Computed values

Ti₃Zr₂HfN₆ [C2/m, No. 12], (100) facet, 9.3 Å slab by optB88-vdW -> calculated electronic band gap 0.00 eV